Simulation summary

Compound, Space group, Method, Result
Li4CoCr3O8, P2/m, r²SCAN+U, hole effective mass mh* at 2° from [100] 4.2 m_0; hole effective mass along the b axis 13 m_0; hole effective mass at 2 degrees from the direction perpendicular to the ab plane 19 m_0
CrVMoO7, P-1, r²SCAN+U, elastic modulus c24 -0.5 GPa; elastic modulus c25 -4.1 GPa; elastic modulus c26 9.6 GPa; elastic modulus c34 5.7 GPa; elastic modulus c35 -24.5 GPa; elastic modulus c36 0.7 GPa
Sr5Zn4, C2/m, DFT-r2SCAN, unscreened plasma energy of the conduction electrons 3.07 eV; smallest principal Drude plasma energy ħω_p 2.16 eV; first (lowest) plasmon energy 9.92 eV; Q_LSP (−ε′/ε″) at 633 nm 1.3; total solar absorptance of an opaque surface 31 %; visible light transmittance of a 10 nm film 53 %
Sr3Pd4In4, I-43m, DFT-r2SCAN, average volume per atom 25 A^3/atom
hexagonal K2CrF6, -, DFT-HSE06, max abs(m) in Cr atomic spheres 1.63 μB
AgHgSF, Pmma, DFT-r2SCAN, fluorine 2p occupation number per atom 5.8; F 2p-band center vs. VBM (occupied states) -2.64 eV
ordered Cs0.5K1.5CuAs, Pm, r²SCAN+SOC, VB spin splitting 0.00 meV; conduction-electron spin splitting 0.00 meV; conduction-band spin-splitting coefficient α 0.11 eV Å
SrAu(SeO3)2, C2/c, DFT-HSE06, theoretical smallest valence-to-conduction band separation at the same k-point 2.37 eV; theoretical band gap including spin-orbit coupling 2.30 eV
Zr3Mo, P4/mmm, DFT-r2SCAN, mean Bader charge on zirconium atoms 0.46 e; mean Bader charge on molybdenum atoms -1.39 e
Y6InTe5, C2/m, r²SCAN+rVV10, Re εr at 633 nm wavelength 2.5; imaginary part of the dielectric constant at a wavelength of 633 nm 9.4
CuSeO3, P21/m, r²SCAN+rVV10, effective electron mass in the a direction 1.6 m_0; conduction-band effective mass along b 4.4 m_0
Ca12Pd6Bi, Im-3, DFT-r2SCAN, imaginary part of the interband dielectric function at 3 eV 5.9; imaginary part of the interband dielectric function at 5 eV 3.8
TaZn3Ga3, R-3m, DFT-r2SCAN, elastic modulus c11 229 GPa; elastic modulus c12 68.9 GPa; elastic modulus c13 50.9 GPa; elastic modulus c33 199 GPa; elastic modulus c44 54.0 GPa; elastic modulus c14 12.5 GPa
Zr3Pd2PtZn3, P-62m, DFT-r2SCAN, zinc 3d occupation number per atom 9.9; band center ε_3d − EF of occupied Zn states -7.25 eV
Na2PaNpTe4, P2/m, r²SCAN+rVV10, nearest-neighbour bond length d(Pa–Te) 3.13 Å; nearest-neighbour bond length d(Np–Te) 3.16 Å; nearest-neighbour bond length d(Na–Te) 3.20 Å
KCuTe, P6_3/mmc, DFT-HSE06, theoretical smallest valence-to-conduction band separation at the same k-point 1.75 eV; theoretical band gap including spin-orbit coupling 1.56 eV; theoretical smallest same-k valence-to-conduction gap with SOC 1.56 eV
SrCo3Ge2, P6_3/mmc, DFT-r2SCAN, magnitude of the Ge quadrupole coupling constant 12.0 MHz; highest nuclear quadrupole resonance frequency of germanium 2.00 MHz
Co2RuInN, P4/mmm, DFT-r2SCAN, average volume per atom 12 A^3/atom
Ba3Th2HfAs6, C2/m, r²SCAN+rVV10, arsenic 4s occupation number per atom 1.6; As 4s-band center vs. VBM (occupied states) -9.63 eV; arsenic 4p occupation number per atom 4.2; As 4p-band center vs. VBM (occupied states) -1.68 eV
CsMgVBr6, C2, r²SCAN+U+rVV10, net spin moment 0.2 μ_B/atom
Ni5RuGa6, Cmmm, DFT-r2SCAN, mean Bader charge on nickel atoms -0.32 e; mean Bader charge on ruthenium atoms -0.72 e; mean Bader charge on gallium atoms 0.39 e
Mg4N2S, Cmcm, r²SCAN shifted to the HSE06 gap, "theoretical absorption onset relative to the band gap 0.19 eV; photon energy at which the direct absorption coefficient reaches 10 μm⁻¹ 3.31 eV; linear absorption coefficient (direct transitions, 589 nm) 0.00 per μm; η_max of an ideal 0.5 μm thick solar cell (direct transitions only) 8.8 %"
BaTeS2, Imm2, r²SCAN+rVV10, barium 5p occupation number per atom 6.0; Ba 5p-band center vs. VBM (occupied states) -12.91 eV; tellurium 5s occupation number per atom 1.8; Te 5s-band center vs. VBM (occupied states) -11.79 eV; tellurium 5p occupation number per atom 3.9; sulfur 3p occupation number per atom 4.9
Ag2AsS2, C2/m, DFT-HSE06, theoretical electronic band gap 0.0 eV